Computed values

According to PBE+D3, LaBiAl2O6 (P42/mcm) (remark: doubtful: it includes the strain energy of another functional's geometry) has a relative energy E_rel (reference: I-42m ordering) of 0.943 meV/atom.